First-principles data

Q: What does r²SCAN on HSE06 geometries give for a titanium interstitial defect in 4H-SiC (4H polytype, charge +1, spin 3/2, about C3v symmetry, nucleus: C with 4 Si at 1.86 to 1.89 Å, 3.94 Å from the atom with the most spin, mean of 3 alike) (remark: in a test radical the isotropic part was over 25% off the all-electron value)?
A: The isotropic HFCC for ¹³C is 5.14 MHz and the dipolar ¹³C hyperfine coupling constant T (A∥ = a$_{iso}$ + 2T) is 0.32 MHz.

Task: estimate the PBEsol on HSE06 geometries result for the vacancy in cubic diamond (C) (charge -1, spin 3/2, about Td symmetry, nucleus: C with 3 C at 1.50 Å, with the most spin, mean of 4 alike).
Answer: isotropic HFCC for ¹³C 79.5 MHz, dipolar ¹³C hyperfine coupling constant T (A∥ = a$_{iso}$ + 2T) 19.3 MHz and Voronoi spin population of the atom 0.550 electrons